{"formula": "(010)-oriented MgZn₂SSe₂ surface", "sg": "Imm2", "case": "film 10.0 angstroms in thickness", "xc": "HSE12", "computed VBM–CBM gap [eV]": 3.42}
{"formula": "ordered Sn₀.₃₁₂₅Ge₀.₃₁₂₅Si₀.₃₇₅", "sg": "P3m1", "case": "In_Ge defect (site 5 of 5), 1 in every 15 substituted", "xc": "vdW-DF3-opt1", "remark": "doubtful: it includes the strain energy of another functional's geometry", "substitution energy E_sub [eV]": 0.17}
{"formula": "YInGeS₄", "sg": "P2₁", "case": "Cl_S defect (site 1 of 4), 1 in every 16 substituted", "xc": "DFT (PBEsol)", "total spin magnetic moment of the cell [Bohr magnetons]": 1, "largest local magnetic moment (spin contribution) [Bohr magnetons]": 0.193}
{"formula": "YRhAu₂", "sg": "I-4m2", "case": "Rh_Au× defect (site 2 of 2), simulation box of 32 atoms", "xc": "DFT (r2SCAN)", "density of states within about 0.4 eV of the Fermi energy [states/eV per atom]": 0.503}
{"formula": "SrRuAgP", "sg": "P4/nmm", "case": "(100) surface, 7.9 Å film", "xc": "r2SCAN+rVV10", "workfunction [eV]": 3.82}
{"formula": "Rh2Ni3", "sg": "R-3m", "xc": "DFT (r2SCAN)", "remark": "doubtful", "formation enthalpy [eV/atom]": 0.04}
{"formula": "Sn₃Ge₃Se₄Te₂", "sg": "Cm", "xc": "DFT (PBEsol)", "formation enthalpy [eV/atom]": -0.28}
{"formula": "NaScTiSnO₆", "sg": "R3", "xc": "MACE-MPA-0 (machine-learned potential)", "energy of mixing ΔE_mix (reference states: NaScTi₂O₆ and NaScSn₂O₆, both in space group R3) [meV atom⁻¹]": -3.853}
{"formula": "Ni₅Si", "sg": "Cmmm", "xc": "LDA+SOC", "magnetic moment [μB/atom]": 0.00}
{"formula": "Y3Ag3Ga8", "sg": "C2/m", "xc": "DFT (r2SCAN)", "unit-cell parameter a [Å]": 13.61, "unit-cell edge length b [Å]": 9.502, "unit-cell parameter c [Å]": 4.283}
{"formula": "V₁₀Mn", "sg": "C2/m", "xc": "hybrid DFT (HSE06)", "computed VBM–CBM gap [eV]": 0.00}
{"formula": "ordered Sn₀.₂₅Ge₀.₇₅O₂", "sg": "Pmmm", "case": "N_O defect (site 3 of 4), 1 in every 32 substituted", "xc": "hybrid DFT (HSE06)", "computed maximum gap around the Fermi energy [eV]": 2.843, "computed E_gap (HOMO-LUMO) [eV]": 2.843, "total spin magnetic moment of the cell [Bohr magnetons]": 1, "largest local magnetic moment (spin contribution) [Bohr magnetons]": 0.702}